DFT results

Task: estimate the r2SCAN result for the Mössbauer signal from 197Au nuclei in AlAuCe (space group Pnma).
Answer: gold quadrupole splitting Δ 1.43 mm/s, electric field gradient (EFG) Vzz at gold nuclei 12.8 ×10²¹ V/m² and asymmetry parameter of the electric field gradient at Au 0.54

Q: What does r2SCAN give for Ir3Rh2Y2B4 (space group Fmmm)?
A: The asymmetry parameter of the electric field gradient at Rh is 0.69.

Q: What does HSE06 + spin-orbit coupling give for AsSe2 (space group C2/m)?
A: The Seebeck coefficient along the most conductive principal axis at 900 K without doping is 58 uV/K.

Task: estimate the r2SCAN result for Ni2Pd3Zn (space group Cmmm).
Answer: average Bader charge of Ni 0.30 e, average Bader charge of Pd -0.37 e and average Bader charge of Zn 0.50 e

Q: What does r2SCAN with HSE06 band edges give for Ba_i in TiBaO3 (space group C2221) (in the growth that favours it most)?
A: The formation energy with the Fermi level at midgap is 3.86 eV.

Task: estimate the HSE06 result for TiCr2CsO8 (space group C2/m).
Answer: calculated energy gap 0.2 eV

Q: What does r2SCAN+rVV10 give for Ca4C3S (space group R3m)?
A: The plasma frequency is 0.53 eV, the rms Fermi velocity ⟨v_F²⟩^(1/2) is 2.06 ×10⁵ m/s, the product of resistivity and mean free path is 382 ×10⁻¹⁶ Ω m², the lowest plasma frequency ωp is 0.36 eV, the plasma frequency along the direction where it is highest is 0.60 eV and the resistivity scaling figure of merit ρλ for the best axis is 298 ×10⁻¹⁶ Ω m².

Task: estimate the r2SCAN result for Sr2BN2I (space group P21/m) (at 600 K).
Answer: mode-heat-capacity-weighted average anharmonic linewidth as a percentage of frequency 3.9

Q: What does r2SCAN + spin-orbit coupling give for Mn2Y2GeSiC (space group Cm)?
A: The magnetocrystalline anisotropy constant is 0.11 MJ/m³ and the anisotropy energy E_ani is 0.042 meV per magnetic atom.

Task: estimate the r2SCAN + spin-orbit coupling result for lindbergite (MnC2O4·2H2O).
Answer: anisotropy energy E_ani 0.017 meV per magnetic atom

Q: What does r2SCAN+rVV10 with HSE06 band edges give for Pm-3m NiAl(110) on R-3m Ge4As2Te7(0001) (remark: this method failed a lab check: a barrier's change between two metals on one substrate)?
A: The electron injection barrier is 0.04 eV.

Task: estimate the r2SCAN with HSE06 band edges result for Mg_W in double perovskite WMgCa2O6 (in the growth that favours it most) (remark: further charges may be stable).
Answer: energy of formation for net charge 0 with the electron chemical potential at the VBM 6.68 eV, energy of formation for net charge -1 with the electron chemical potential at the VBM 8.21 eV, energy of formation for net charge -2 with the electron chemical potential at the VBM 10.24 eV, energy of formation for net charge -3 with the electron chemical potential at the VBM 12.29 eV and energy of formation for net charge -4 with the electron chemical potential at the VBM 15.23 eV